Calculated properties

## triclinic CuZn$_{3}$InS$_{5}$ in P1, triclinic
HSE06 results
theoretical minimum vertical gap between the valence and conduction bands: 2.19 eV
theoretical electronic band gap E$_{g}$ with SOC included: 2.18 eV
ρ$_{calc}$: 4.31 g cm⁻³
E$_{hull}$ (compound itself excluded from the hull): 9 meV per atom

## tetragonal Ca$_{4}$SnS$_{5}$ in I4/mmm, tetragonal
HSE06 results
theoretical minimum vertical gap between the valence and conduction bands: 0.71 eV